Computed values

## Li4In2SbAs (Pmma), superlattice, 2/2 stacking
PBEsol results
density ρ: 5.073 g/cm^3
avg. NN distance rNN: 2.774 Å
lattice parameter along the a axis: 4.705 Å
b lattice parameter: 6.723 Å
length of lattice vector c: 9.397 Å
mean separation ⟨d⟩ between antimony and its 8 closest neighbors: 2.890 Å

## HfTiWMoSi4 (Pmm2), superlattice, 1/1 stacking
PBEsol results
density ρ: 8.528 g/cm^3
avg. NN distance rNN: 2.605 Å
lattice parameter along the a axis: 3.099 Å
b lattice parameter: 8.110 Å
length of lattice vector c: 4.792 Å
mean separation ⟨d⟩ between titanium and its 12 closest neighbors: 2.786 Å

## Mn2SbAs (P-3m1), superlattice, 4/4 stacking
PBEsol results
density ρ: 7.597 g/cm^3
avg. NN distance rNN: 2.553 Å
lattice parameter along the a axis: 3.747 Å
length of lattice vector c: 22.05 Å
mean separation ⟨d⟩ between antimony and its 6 closest neighbors: 2.615 Å
mean separation ⟨d⟩ between arsenic and its 6 closest neighbors: 2.517 Å

## Pt4GeSi3 (Pm)
PBEsol results
density ρ: 12.82 g/cm^3
avg. NN distance rNN: 2.428 Å
lattice parameter along the a axis: 5.623 Å
b lattice parameter: 3.626 Å
length of lattice vector c: 5.953 Å
interaxial angle β in the conventional cell: 90.19 deg

## AlGaSb2 (P3m1)
PBEsol results
density ρ: 4.897 g/cm^3
avg. NN distance rNN: 2.653 Å
lattice parameter along the a axis: 4.325 Å
length of lattice vector c: 7.121 Å
mean separation ⟨d⟩ between aluminum and its 4 closest neighbors: 2.659 Å

## In3GaAs2P2 (R3m), superlattice, 1/1 stacking
PBEsol results
density ρ: 5.121 g/cm^3
avg. NN distance rNN: 2.498 Å
lattice parameter along the a axis: 4.154 Å
length of lattice vector c: 40.74 Å
mean separation ⟨d⟩ between phosphorus and its 4 closest neighbors: 2.520 Å
mean separation ⟨d⟩ between arsenic and its 4 closest neighbors: 2.571 Å

## NaLiSb2Se4 (P2_1/m), superlattice, 2/2 stacking
r2SCAN results
density ρ: 4.817 g/cm^3
lattice parameter along the a axis: 8.257 Å
b lattice parameter: 5.757 Å
length of lattice vector c: 8.548 Å
interaxial angle β in the conventional cell: 90.97 deg
mean separation ⟨d⟩ between lithium and its 6 closest neighbors: 2.961 Å

## MgZnHgTe3 (Imm2)
r2SCAN results
density ρ: 5.726 g/cm^3
avg. NN distance rNN: 2.736 Å
lattice parameter along the a axis: 4.505 Å
b lattice parameter: 4.521 Å
length of lattice vector c: 19.17 Å
mean separation ⟨d⟩ between zinc and its 4 closest neighbors: 2.681 Å

## PbSi2Ge3 (Imm2)
PBEsol results
density ρ: 5.507 g/cm^3
avg. NN distance rNN: 2.448 Å
lattice parameter along the a axis: 4.069 Å
b lattice parameter: 12.25 Å
length of lattice vector c: 5.825 Å
mean separation ⟨d⟩ between lead and its 4 closest neighbors: 2.689 Å

## SnSi (R-3m)
r2SCAN results
density ρ: 4.500 g/cm^3
avg. NN distance rNN: 2.554 Å
lattice parameter along the a axis: 4.208 Å
length of lattice vector c: 21.19 Å
mean separation ⟨d⟩ between silicon and its 4 closest neighbors: 2.535 Å

## SnPbGeSi (P-4m2), superlattice, 2/2 stacking
PBEsol results
density ρ: 6.109 g/cm^3
avg. NN distance rNN: 2.646 Å
lattice parameter along the a axis: 4.340 Å
length of lattice vector c: 12.31 Å
mean separation ⟨d⟩ between tin and its 4 closest neighbors: 2.636 Å
mean separation ⟨d⟩ between lead and its 4 closest neighbors: 2.686 Å

## HgPbMg2Se4 (P3m1), superlattice, 1/1 stacking
r2SCAN results
density ρ: 5.346 g/cm^3
avg. NN distance rNN: 2.640 Å
lattice parameter along the a axis: 4.301 Å
length of lattice vector c: 14.97 Å
mean separation ⟨d⟩ between mercury and its 4 closest neighbors: 2.668 Å
mean separation ⟨d⟩ between lead and its 4 closest neighbors: 2.954 Å